Calculated properties

[revTPSS] V3TaNb2C6 [P-6, #174] (remark: doubtful: it includes the strain energy of another functional's geometry): energy of mixing from VTaC2 and VNbC2 in the P-6 structure = 5.999 meV/atom
[revTPSS] V3Ta2NbC6 [P-6, #174] (remark: doubtful: it includes the strain energy of another functional's geometry): energy of mixing from VTaC2 and VNbC2 in the P-6 structure = 5.105 meV/atom